First-principles data

Formula & Space group & System & Theory & Result \\
\hline
In2AlGaO6 & R3 & -3% biaxial strain in the (0001) plane & SevenNet-0 (machine-learned potential) & elastic strain energy 23.53 meV/atom; average in-plane normal stress (+ tensile, − compressive) -11.65 GPa \\
ZnHg$_2$CdS$_4$ & Amm2, No. 38 & under biaxial strain of +1.5% in the (100) plane & PET-OMAD-S+D3(BJ) (machine-learned potential) & elastic strain energy 3.056 meV/atom; average in-plane normal stress (+ tensile, − compressive) 1.457 GPa \\
BP & P6$_3$/mmc, No. 194 & under uniaxial strain of -0.5% in the [1$\bar{1}$00] direction & rev-vdW-DF2 & elastic strain energy 0.486 meV/atom; applied uniaxial stress (σ > 0 for tension) -1.910 GPa \\
YInSi2O7 & C2 & -3% uniaxial strain along [001], other dimensions held & PET-OMat-S (machine-learned potential) & elastic strain energy 6.948 meV/atom; applied uniaxial stress (σ > 0 for tension) -5.842 GPa \\
ordered Mg$_{0.5}$Zn$_{0.5}$O & P3m1, No. 156 & ε = +1.5% along [0001], all other strain components zero & PET-OMat-S (machine-learned potential) & elastic strain energy 1.487 meV/atom; applied uniaxial stress (σ > 0 for tension) 2.596 GPa \\
Ag$_2$Au$_2$PdSb & P$\bar{4}$m2, No. 115 & applied [110]–[001] shear of +3% & CHGNet 0.3.0 (machine-learned potential) & elastic strain energy 0.636 meV/atom; shearing stress (τ) 0.302 GPa \\
SnTi$_2$Ba$_3$O$_9$ & Cmm2, No. 35 & under uniaxial strain of -1.2% in the [010] direction & RPBE & elastic strain energy 1.449 meV/atom; applied uniaxial stress (σ > 0 for tension) -2.713 GPa \\
3C-SiC & F$\bar{4}$3m, No. 216 & applied [001]–[110] shear of +4.5% & LDA & elastic strain energy 16.15 meV/atom; shearing stress (τ) 11.34 GPa \\
Hg$_3$CdSe$_2$Te$_2$ & Pm, No. 6 & under biaxial strain of -2.4% in the (001) plane & PBEsol & elastic strain energy 9.120 meV/atom; average in-plane normal stress (+ tensile, − compressive) -1.893 GPa \\
In$_4$Au & Ccce, No. 68 & under biaxial strain of -0.75% in the (001) plane & MACE-MPA-0 (machine-learned potential) & elastic strain energy 0.408 meV/atom; average in-plane normal stress (+ tensile, − compressive) -0.341 GPa \\
LaBiAl2O6 & R32 & -4.5% biaxial strain in the (0001) plane, other dimensions held & CHGNet 0.3.0+D3(BJ) (machine-learned potential) & elastic strain energy 63.75 meV/atom; average in-plane normal stress (+ tensile, − compressive) -24.77 GPa \\
ordered Hf$_{0.25}$Zr$_{0.75}$O$_2$ & Amm2, No. 38 & under biaxial strain of -3% in the (001) plane & PET-MAD-S 1.6+D3(BJ) (machine-learned potential) & elastic strain energy 38.33 meV/atom; average in-plane normal stress (+ tensile, − compressive) -19.18 GPa \\